MoVS3Se (No. 25) by vdW-DF3-opt1 => density of states within about 0.4 eV of the Fermi energy 0.554 states/eV per atom
Sc4Al3N7 (No. 8), neutral point defect V_Al (site 3 of 3), 42-atom cell, μi = μi(pure element) by optB88-vdW (remark: doubtful: it includes the strain energy of another functional's geometry) => formation enthalpy 7.25 eV
CoSn4(010) surface (No. 68), slab thickness = 5.7 Å by PET-OMat-S (machine-learned potential) => surface energy 0.41 J m-2
LaRuSbO6 (No. 149), point defect Cr_Ru, 1 of 6 replaced by HSE06 hybrid DFT => calculated widest band gap in the vicinity of the Fermi level 0.748 eV, calculated occupied-unoccupied gap 0.000 eV, total magnetic moment per cell 14 Bohr magnetons, maximum local spin moment 2.619 Bohr magnetons